| formula | symmetry | case | method | remark | result |
|---|---|---|---|---|---|
| Zr2Pd2Sn | P4/mbm | - | BLYP | - | density of states within about 0.2 eV of the Fermi level 0.506 states/eV per atom |
| Co2Ga3 | P-3m1 | +2% uniaxial strain along [0001], other dimensions held | DFT (PBEsol) | - | density of states within about 0.2 eV of the Fermi level 0.853 states/eV per atom; energy relative to the unstrained cell 5.097 meV/atom; uniaxial stress, positive in tension 6.010 GPa |
| Co2TaSi2 | I4/mmm | - | r²SCAN+rVV10 | doubtful: the average over energy may be far from the value at the Fermi level itself, and can even change the other way | density of states within about 0.2 eV of the Fermi level 0.417 states/eV per atom |
| copper(II) oxide (CuO) | Cmce | +2.25% shear strain between [010] and [100] | DFT-LDA | - | density of states within about 0.2 eV of the Fermi level 0.829 states/eV per atom |
| Sr2PtCoSi2 | P-4m2 | +0.8% biaxial strain in the (001) plane | HSE06 hybrid DFT | - | density of states within about 0.2 eV of the Fermi level 0.270 states/eV per atom |
| ordered Sn0.5Ge0.5InP2 | Fmm2 | +3% biaxial strain in the (001) plane, other dimensions held | DFT-LDA | - | density of states within about 0.2 eV of the Fermi level 0.136 states/eV per atom |
| MnPtSn | F-43m | on the lattice of UPtSn | DFT (PBEsol) | - | density of states within about 0.2 eV of the Fermi level 0.733 states/eV per atom; mean Fermi velocity 5.242 10⁵ m/s; spin polarisation near the Fermi level -30.02 %; shear modulus (Hill average) 22.83 GPa; Young's modulus (Hill average) 55.51 GPa; elastic constant C11 57.99 GPa |
| zirconium digermanide (ZrGe2) | P6/mmm | - | rSCAN | - | density of states within about 0.2 eV of the Fermi level 0.520 states/eV per atom; mean Fermi velocity 6.968 10⁵ m/s; energy relative to the P6222 structure 419.7 meV/atom |
| Cu3AsSe4 | P-43m | -2% uniaxial strain along [001] | r2SCAN meta-GGA | - | density of states within about 0.2 eV of the Fermi level 0.370 states/eV per atom; energy relative to the unstrained cell 1.246 meV/atom; uniaxial stress, positive in tension -0.826 GPa |
| YSc2GaC | P4/mmm | - | LAK | - | density of states within about 0.2 eV of the Fermi level 0.135 states/eV per atom |
| TaAu3 | Fm-3m | - | DFT (PBEsol) | - | density of states within about 0.2 eV of the Fermi level 0.407 states/eV per atom; mean Fermi velocity 5.897 10⁵ m/s |
| SrCuSe2 | Cmcm | -1.2% biaxial strain in the (001) plane | r2SCAN meta-GGA | - | density of states within about 0.2 eV of the Fermi level 0.133 states/eV per atom; energy relative to the unstrained cell 2.373 meV/atom; mean in-plane stress, positive in tension -1.181 GPa |